Relaxed structures from a DFT study of Be on Ga's site at the Sb core of the 30° Shockley partial in GaSb (F-43m)

They can include metastable forms and reference structures, such as a clean host or a free molecule. Learned potentials proposed many of the starting structures, and made any amorphous part.

The defect in the dipole's cell (BeGa287Sb288), relaxed in r2SCAN:
576
Lattice="23.1983 -21.2788 1.0439 21.9976 21.2788 -0.9209 0 0 17.3492" pbc="T T T"
Sb 13.515 10.174 -0.388
Ga 16.039 11.049 -0.25
Ga 31.076 11.072 -0.312
Sb 18.599 6.633 -0.198
Sb 26.127 6.624 -0.166
Ga 21.108 7.508 -0.165
Ga 28.623 7.506 -0.222
Sb 21.083 10.166 -0.179
Sb 28.592 10.158 -0.228
Ga 23.589 11.046 -0.174
Sb 16.07 13.715 -0.22
Ga 26.094 14.59 -0.167
Sb 23.704 3.084 -0.078
Ga 18.656 3.977 -0.125
Ga 26.197 3.97 -0.106
Sb 23.594 13.704 -0.136
Ga 18.592 14.594 -0.148
Sb 26.125 17.246 -0.088
Sb 18.661 17.254 -0.056
Ga 21.183 18.154 -0.031
Ga 16.396 0.43 0.067
Ga 23.821 0.43 0.052
Ga 14.028 -3.072 0.313
Ga 29.066 -3.097 0.266
Sb 13.936 -0.412 0.3
Sb 31.694 -7.505 0.434
Sb 34.228 -3.879 0.434
Ga 11.611 -6.808 0.504
Ga 34.211 -6.566 0.535
Sb 11.635 -4.197 0.52
Sb 9.082 -7.575 0.64
Ga 6.614 -3.126 0.769
Ga 36.774 -3.038 0.929
Sb 6.676 -0.454 0.943
Ga 4.24 0.478 1.05
Sb 44.601 -0.457 1.182
Ga 42.125 0.447 1.249
Sb 4.577 3.121 1.306
Sb 36.937 -0.392 1.412
Ga 7.139 3.977 1.379
Sb 7.189 6.642 1.482
Ga 37.319 4.057 1.624
Sb 37.357 6.696 1.662
Ga 9.728 7.493 1.692
Sb 12.362 2.874 1.844
Sb 34.834 3.219 1.828
Ga 32.361 7.567 1.8
Sb 32.342 10.206 1.826
Ga 12.257 11.094 1.752
Ga 14.806 3.939 1.945
Sb 14.798 6.609 1.86
Sb 29.887 6.636 1.936
Sb 17.305 10.166 1.932
Ga 27.342 11.043 1.948
Sb 10.502 -0.611 2.022
Ga 29.947 3.979 2.006
Sb 22.37 6.624 2.013
Ga 17.312 7.501 1.953
Ga 24.871 7.505 2.004
Sb 24.843 10.16 1.991
Ga 19.819 11.047 1.986
Sb 19.838 13.709 2.025
Sb 27.339 13.696 1.981
Ga 22.349 14.595 2.042
Sb 32.521 -0.437 2.132
Sb 19.933 3.09 2.066
Sb 27.461 3.088 2.066
Ga 22.434 3.968 2.077
Sb 22.404 17.254 2.132
Ga 24.912 18.152 2.108
Sb 25.127 -0.454 2.211
Be 12.694 0.427 2.246
Ga 20.078 0.439 2.244
Ga 27.62 0.433 2.169
Ga 22.77 -17.265 2.349
Sb 17.591 -0.443 2.289
Sb 20.266 -18.165 2.385
Sb 22.838 -14.609 2.433
Ga 25.35 -13.726 2.443
Ga 22.83 -6.64 2.442
Sb 22.767 -3.985 2.371
Ga 17.738 -3.094 2.396
Ga 25.27 -3.107 2.376
Ga 17.851 -13.704 2.498
Sb 17.854 -11.053 2.523
Sb 25.373 -11.067 2.476
Ga 20.353 -10.173 2.476
Ga 27.889 -10.189 2.522
Sb 20.328 -7.52 2.458
Sb 27.879 -7.528 2.495
Ga 15.312 -6.644 2.537
Sb 15.257 -3.993 2.48
Sb 30.353 -3.981 2.478
Ga 32.863 -3.055 2.531
Ga 30.395 -6.642 2.577
Ga 10.345 -3.197 2.61
Sb 32.944 -11.103 2.686
Ga 12.85 -10.213 2.663
Sb 12.835 -7.573 2.694
Sb 35.477 -7.503 2.739
Ga 34.81 0.706 2.665
Ga 7.834 -6.697 2.824
Sb 7.858 -4.054 2.881
Ga 38.009 -6.656 2.98
Ga 8.196 0.427 2.977
Sb 38.066 -3.993 3.071
Ga 40.614 -3.127 3.164
Sb 3.058 -0.458 3.217
Ga 0.585 0.456 3.286
Sb 40.892 -0.471 3.403
Ga 38.423 0.395 3.51
Sb 8.449 3.056 3.53
Sb 38.541 3.086 3.737
Ga 36.113 7.562 3.85
Ga 11.03 3.859 3.883
Sb 11.002 6.555 3.886
Sb 13.517 10.175 3.949
Ga 33.627 4.171 3.988
Sb 33.591 6.779 3.981
Ga 13.513 7.494 3.999
Ga 31.093 11.06 4.02
Sb 16.135 3.077 4.148
Sb 18.59 6.624 4.137
Ga 28.633 7.518 4.111
Sb 28.598 10.17 4.106
Ga 16.037 11.057 4.087
Sb 16.059 13.726 4.121
Sb 31.209 3.091 4.159
Ga 18.644 3.964 4.212
Ga 26.2 3.969 4.229
Sb 26.138 6.625 4.168
Ga 21.1 7.504 4.172
Sb 21.083 10.164 4.156
Ga 23.59 11.049 4.162
Sb 23.605 13.708 4.198
Ga 18.582 14.596 4.196
Ga 26.11 14.597 4.166
Sb 26.164 17.257 4.245
Ga 31.277 0.409 4.311
Sb 23.708 3.087 4.255
Sb 18.641 17.256 4.295
Ga 21.16 18.152 4.314
Sb 28.806 -0.456 4.392
Sb 13.692 -0.434 4.384
Sb 21.385 -0.449 4.395
Ga 16.215 0.423 4.412
Ga 23.872 0.434 4.373
Sb 24.005 -18.159 4.512
Ga 26.529 -17.263 4.524
Ga 21.503 -3.102 4.53
Ga 19.024 -17.269 4.571
Sb 19.087 -14.611 4.648
Sb 26.602 -14.605 4.616
Ga 21.587 -13.722 4.61
Sb 21.602 -11.064 4.642
Ga 24.109 -10.183 4.64
Sb 24.09 -7.526 4.621
Ga 26.601 -6.651 4.648
Ga 19.074 -6.639 4.628
Sb 19.011 -3.987 4.56
Sb 26.543 -3.995 4.568
Ga 13.997 -3.057 4.631
Ga 29.05 -3.102 4.61
Ga 29.129 -13.729 4.681
Sb 29.161 -11.063 4.705
Ga 16.605 -10.174 4.703
Sb 16.58 -7.525 4.689
Sb 14.12 -11.083 4.797
Ga 31.687 -10.183 4.826
Sb 31.7 -7.504 4.77
Ga 11.547 -6.636 4.845
Sb 11.524 -3.97 4.85
Sb 34.247 -3.881 4.768
Ga 34.22 -6.568 4.869
Sb 9.074 -7.571 4.975
Ga 6.677 -3.134 5.095
Ga 36.817 -3.082 5.245
Sb 6.939 -0.469 5.19
Ga 34.898 0.7 5.179
Ga 4.436 0.452 5.329
Sb 44.515 -0.457 5.553
Ga 42.036 0.45 5.638
Sb 4.604 3.111 5.631
Sb 37.184 -0.463 5.695
Ga 7.152 3.973 5.686
Sb 7.198 6.64 5.804
Ga 37.345 4.062 5.92
Sb 37.366 6.699 5.996
Ga 9.733 7.486 6.015
Sb 34.875 3.198 6.078
Ga 12.257 11.094 6.089
Sb 12.318 3.013 6.18
Sb 14.796 6.612 6.201
Ga 32.354 7.577 6.184
Sb 32.34 10.214 6.185
Ga 14.839 3.941 6.283
Ga 29.937 3.985 6.305
Sb 22.371 6.623 6.346
Sb 29.88 6.64 6.275
Ga 17.313 7.502 6.29
Ga 24.872 7.501 6.335
Sb 17.306 10.166 6.265
Sb 24.839 10.156 6.326
Ga 19.822 11.044 6.321
Ga 27.338 11.034 6.287
Sb 27.327 13.684 6.325
Sb 32.746 -0.38 6.413
Sb 19.938 3.09 6.397
Sb 27.454 3.088 6.406
Ga 22.438 3.967 6.412
Sb 19.845 13.705 6.357
Ga 22.355 14.595 6.373
Ga 24.923 18.159 6.429
Sb 17.613 -0.452 6.538
Ga 20.097 0.439 6.53
Sb 22.415 17.254 6.458
Sb 25.092 -0.457 6.577
Ga 27.571 0.433 6.551
Sb 20.251 -18.163 6.728
Ga 22.76 -17.264 6.691
Sb 22.763 -3.987 6.714
Ga 17.746 -3.101 6.717
Ga 25.265 -3.109 6.716
Ga 12.6 0.392 6.693
Sb 22.832 -14.607 6.773
Ga 17.858 -13.701 6.83
Ga 25.344 -13.717 6.782
Sb 25.373 -11.059 6.813
Ga 20.354 -10.173 6.816
Sb 20.326 -7.52 6.801
Sb 27.889 -7.517 6.831
Ga 22.828 -6.642 6.784
Sb 15.26 -3.99 6.781
Sb 30.377 -3.959 6.809
Sb 17.856 -11.051 6.864
Ga 27.892 -10.18 6.861
Ga 15.315 -6.644 6.854
Ga 30.409 -6.625 6.91
Ga 32.892 -3.017 6.853
Sb 32.947 -11.109 7.019
Ga 12.85 -10.217 6.963
Sb 12.837 -7.577 6.955
Sb 35.472 -7.503 7.081
Ga 10.312 -3.252 7.129
Ga 7.821 -6.72 7.167
Ga 38.002 -6.652 7.332
Sb 7.821 -4.081 7.254
Sb 38.046 -3.987 7.439
Ga 40.589 -3.115 7.516
Sb 3.118 -0.45 7.474
Ga 7.95 0.471 7.49
Ga 0.641 0.457 7.562
Sb 10.31 -0.66 7.736
Sb 40.77 -0.451 7.799
Ga 38.281 0.483 7.948
Sb 8.4 3.086 7.885
Sb 38.513 3.143 8.089
Sb 10.987 6.574 8.234
Ga 36.111 7.569 8.184
Ga 10.988 3.886 8.268
Ga 33.642 4.01 8.3
Sb 33.626 6.667 8.306
Ga 13.51 7.496 8.339
Sb 13.516 10.176 8.285
Sb 28.591 10.156 8.446
Ga 16.041 11.05 8.423
Ga 31.075 11.069 8.361
Sb 16.163 3.084 8.491
Sb 31.175 3.12 8.485
Ga 18.664 3.979 8.547
Sb 18.6 6.635 8.474
Sb 26.126 6.623 8.508
Ga 21.11 7.509 8.509
Ga 28.622 7.504 8.452
Sb 21.084 10.166 8.495
Ga 23.59 11.046 8.5
Sb 16.07 13.717 8.454
Sb 23.593 13.704 8.538
Ga 18.592 14.595 8.526
Ga 26.093 14.589 8.506
Ga 31.403 0.476 8.556
Sb 23.703 3.084 8.595
Ga 26.197 3.969 8.568
Sb 26.123 17.246 8.586
Sb 18.661 17.255 8.618
Ga 21.183 18.154 8.643
Sb 21.325 -0.449 8.741
Sb 28.91 -0.447 8.691
Ga 16.455 0.444 8.728
Ga 23.817 0.429 8.724
Sb 24.016 -18.16 8.84
Ga 26.539 -17.265 8.849
Sb 14.009 -0.479 8.806
Ga 19.02 -17.265 8.918
Sb 26.607 -14.607 8.943
Sb 18.996 -3.984 8.899
Sb 26.554 -3.986 8.903
Ga 21.49 -3.102 8.867
Ga 29.065 -3.098 8.94
Sb 19.082 -14.606 8.99
Ga 21.585 -13.721 8.95
Ga 29.135 -13.739 9.011
Sb 21.605 -11.063 8.98
Sb 29.162 -11.07 9.039
Ga 16.593 -10.175 9.039
Ga 24.113 -10.18 8.979
Sb 16.561 -7.522 9.026
Sb 24.097 -7.522 8.958
Ga 19.059 -6.639 8.967
Ga 26.609 -6.644 8.984
Ga 14.039 -3.139 8.974
Sb 14.096 -11.061 9.134
Sb 31.694 -7.507 9.108
Sb 34.228 -3.879 9.109
Ga 31.687 -10.187 9.16
Ga 11.611 -6.821 9.174
Ga 34.212 -6.566 9.21
Sb 11.628 -4.209 9.178
Sb 9.079 -7.579 9.312
Ga 6.613 -3.129 9.441
Ga 36.774 -3.038 9.604
Sb 6.658 -0.452 9.603
Ga 4.222 0.48 9.719
Sb 44.603 -0.457 9.855
Ga 42.126 0.447 9.924
Sb 4.574 3.121 9.98
Ga 7.133 3.984 10.049
Sb 36.938 -0.393 10.087
Sb 7.185 6.647 10.155
Ga 37.319 4.058 10.299
Sb 37.356 6.697 10.337
Ga 9.723 7.494 10.368
Ga 12.258 11.093 10.427
Sb 12.36 3.042 10.51
Sb 34.834 3.219 10.503
Sb 14.809 6.631 10.536
Ga 32.361 7.566 10.475
Sb 32.341 10.205 10.501
Ga 14.867 3.97 10.623
Sb 29.886 6.635 10.611
Ga 17.325 7.513 10.628
Sb 17.309 10.174 10.606
Ga 27.34 11.038 10.623
Sb 10.371 -0.673 10.668
Sb 19.937 3.091 10.741
Sb 27.46 3.087 10.74
Ga 29.946 3.979 10.681
Sb 22.37 6.624 10.687
Ga 24.871 7.503 10.678
Sb 24.841 10.158 10.665
Ga 19.824 11.051 10.66
Sb 19.84 13.712 10.7
Sb 27.333 13.69 10.656
Ga 22.35 14.596 10.717
Sb 32.521 -0.437 10.807
Ga 27.616 0.433 10.843
Ga 22.438 3.969 10.752
Sb 22.405 17.255 10.807
Ga 24.912 18.153 10.783
Sb 25.122 -0.454 10.885
Ga 12.742 0.434 10.936
Ga 20.089 0.44 10.916
Ga 22.771 -17.265 11.023
Sb 22.766 -3.984 11.045
Ga 25.269 -3.107 11.05
Sb 17.603 -0.448 10.961
Sb 20.267 -18.165 11.059
Sb 22.838 -14.609 11.108
Ga 25.351 -13.726 11.118
Sb 20.327 -7.52 11.132
Ga 22.829 -6.639 11.117
Ga 17.75 -3.101 11.07
Ga 17.85 -13.701 11.172
Sb 25.373 -11.067 11.15
Sb 17.852 -11.05 11.198
Ga 20.353 -10.173 11.15
Ga 27.889 -10.189 11.197
Sb 27.879 -7.529 11.17
Ga 15.314 -6.654 11.211
Sb 15.268 -4.001 11.157
Sb 30.353 -3.982 11.153
Ga 32.863 -3.055 11.206
Ga 12.85 -10.215 11.338
Ga 30.396 -6.643 11.251
Ga 10.342 -3.26 11.287
Ga 34.811 0.706 11.339
Sb 32.944 -11.102 11.361
Sb 12.834 -7.574 11.369
Sb 35.478 -7.504 11.414
Ga 7.828 -6.711 11.499
Sb 7.844 -4.069 11.558
Ga 38.01 -6.656 11.655
Sb 38.067 -3.993 11.746
Ga 8.118 0.451 11.666
Ga 40.615 -3.127 11.839
Sb 3.058 -0.458 11.893
Ga 0.584 0.456 11.962
Sb 40.893 -0.472 12.078
Ga 38.424 0.394 12.185
Sb 8.44 3.067 12.207
Sb 38.542 3.086 12.412
Ga 36.113 7.563 12.525
Ga 11.011 3.875 12.613
Sb 10.997 6.568 12.571
Sb 13.517 10.176 12.625
Ga 33.627 4.172 12.663
Sb 33.591 6.779 12.656
Ga 13.516 7.495 12.681
Ga 31.094 11.058 12.695
Sb 16.146 3.088 12.839
Sb 31.209 3.091 12.833
Sb 18.594 6.628 12.815
Sb 26.138 6.625 12.844
Ga 21.104 7.506 12.848
Ga 28.633 7.518 12.786
Sb 21.084 10.165 12.831
Sb 28.598 10.169 12.782
Ga 23.591 11.049 12.837
Ga 16.038 11.058 12.764
Sb 16.059 13.726 12.796
Ga 26.109 14.596 12.843
Sb 23.708 3.087 12.931
Ga 18.658 3.97 12.89
Ga 26.2 3.969 12.904
Sb 23.604 13.708 12.873
Ga 18.583 14.596 12.872
Sb 26.161 17.256 12.92
Ga 23.869 0.434 13.05
Ga 31.276 0.409 12.985
Sb 18.641 17.256 12.97
Ga 21.16 18.153 12.989
Sb 28.804 -0.456 13.066
Sb 21.381 -0.448 13.077
Ga 16.288 0.441 13.104
Sb 24.005 -18.159 13.187
Ga 19.024 -17.269 13.246
Ga 26.53 -17.262 13.202
Sb 19.013 -3.988 13.239
Sb 26.542 -3.995 13.242
Ga 21.504 -3.101 13.206
Sb 13.787 -0.469 13.234
Sb 19.086 -14.61 13.322
Sb 26.601 -14.605 13.291
Ga 21.587 -13.722 13.284
Sb 21.602 -11.064 13.317
Ga 24.109 -10.183 13.315
Sb 24.089 -7.526 13.295
Ga 26.601 -6.651 13.323
Ga 19.074 -6.641 13.304
Ga 14.011 -3.116 13.323
Ga 29.05 -3.102 13.284
Ga 29.128 -13.729 13.359
Sb 29.161 -11.063 13.38
Ga 16.604 -10.171 13.38
Sb 16.578 -7.521 13.371
Sb 31.7 -7.506 13.446
Sb 34.247 -3.881 13.443
Sb 14.12 -11.082 13.473
Ga 31.688 -10.185 13.505
Ga 11.549 -6.642 13.523
Ga 34.22 -6.568 13.544
Sb 11.522 -3.973 13.54
Sb 9.074 -7.573 13.651
Ga 6.675 -3.142 13.776
Ga 36.817 -3.082 13.92
Sb 6.926 -0.476 13.888
Ga 34.898 0.7 13.853
Ga 4.428 0.452 14.012
Sb 44.517 -0.457 14.23
Ga 42.037 0.45 14.313
Sb 4.605 3.11 14.309
Sb 37.183 -0.463 14.369
Ga 7.153 3.973 14.379
Sb 7.198 6.64 14.482
Ga 37.345 4.062 14.595
Sb 37.366 6.699 14.671
Ga 9.734 7.485 14.708
Sb 34.875 3.198 14.753
Ga 12.257 11.094 14.766
Sb 12.318 3.015 14.881
Sb 14.795 6.613 14.881
Ga 32.354 7.578 14.859
Sb 17.306 10.166 14.941
Sb 32.34 10.214 14.861
Ga 14.841 3.942 14.977
Ga 29.938 3.985 14.98
Sb 22.372 6.624 15.023
Sb 29.88 6.641 14.95
Ga 17.313 7.502 14.967
Ga 24.873 7.502 15.011
Sb 24.84 10.156 15.002
Ga 19.822 11.045 14.997
Ga 27.339 11.034 14.963
Sb 19.845 13.705 15.032
Sb 27.328 13.685 15.001
Ga 22.355 14.595 15.049
Sb 32.745 -0.38 15.087
Sb 19.94 3.091 15.079
Sb 27.454 3.088 15.081
Ga 22.44 3.968 15.089
Sb 22.415 17.254 15.133
Ga 24.923 18.159 15.106
Sb 17.619 -0.452 15.249
Ga 20.101 0.44 15.22
Ga 27.571 0.433 15.226
Sb 25.092 -0.457 15.253
Sb 20.251 -18.163 15.403
Ga 22.76 -17.264 15.366
Sb 22.832 -14.607 15.448
Sb 22.763 -3.987 15.39
Ga 17.747 -3.103 15.395
Ga 25.265 -3.109 15.391
Ga 17.858 -13.701 15.504
Ga 25.345 -13.718 15.459
Sb 17.856 -11.051 15.539
Sb 25.373 -11.059 15.488
Ga 20.354 -10.172 15.491
Ga 27.892 -10.18 15.537
Sb 20.326 -7.519 15.477
Sb 27.889 -7.518 15.506
Ga 15.316 -6.642 15.543
Ga 22.827 -6.641 15.459
Sb 15.262 -3.988 15.493
Sb 30.377 -3.958 15.483
Ga 32.892 -3.016 15.527
Ga 12.598 0.413 15.487
Ga 12.85 -10.215 15.64
Sb 12.837 -7.574 15.636
Ga 30.409 -6.625 15.585
Sb 32.947 -11.109 15.7
Sb 35.472 -7.503 15.756
Ga 7.822 -6.719 15.844
Ga 10.314 -3.246 15.826
Sb 7.824 -4.082 15.933
Ga 38.001 -6.652 16.007
Sb 38.046 -3.987 16.114
Ga 40.589 -3.115 16.191
Sb 3.12 -0.451 16.158
Ga 0.643 0.457 16.241
Ga 7.955 0.476 16.179
Sb 10.304 -0.66 16.444
Sb 40.769 -0.451 16.474
Ga 38.281 0.483 16.622
Sb 8.417 3.087 16.567
Sb 38.512 3.143 16.763
Sb 10.99 6.554 16.917
Ga 36.111 7.569 16.859
Ga 11.019 3.859 17.012
Ga 33.642 4.01 16.975
Sb 33.626 6.667 16.981
Ga 13.504 7.493 17.021
Ga 31.404 0.477 17.23
Sb 16.158 3.079 17.179
Sb 31.176 3.12 17.159
Sb 21.33 -0.449 17.425
Sb 28.911 -0.447 17.364
Sb 24.016 -18.16 17.515
Ga 26.54 -17.266 17.527
Ga 21.49 -3.102 17.544
Ga 19.02 -17.265 17.592
Sb 26.607 -14.608 17.619
Ga 21.585 -13.721 17.625
Sb 24.098 -7.522 17.632
Ga 19.059 -6.637 17.643
Sb 18.995 -3.983 17.579
Sb 26.554 -3.986 17.578
Sb 19.082 -14.607 17.663
Ga 29.137 -13.74 17.69
Sb 21.606 -11.063 17.655
Sb 29.162 -11.071 17.715
Ga 16.594 -10.177 17.716
Ga 24.113 -10.18 17.654
Sb 16.563 -7.525 17.708
Ga 26.609 -6.644 17.658
Sb 14.096 -11.061 17.81
Ga 31.686 -10.185 17.838
